free-standing HfO2 slab (parent phase: monoclinic P21/c, orientation: (001), cation layers: 2), clean slab with optimized in-plane lattice vectors, areas as cleaved; r2SCAN+rVV10 (remark: not checked against measurements; the film left that phase as it relaxed, and what it became depends on the search); mean bond length of O bound to 2 cations (at the surface) 1.95 Å; mean Bader charge of O bound to 2 cations (at the surface) -1.22 e; mean bond length of O bound to 4 cations (at the surface) 2.21 Å; mean Bader charge of O bound to 4 cations (at the surface) -1.37 e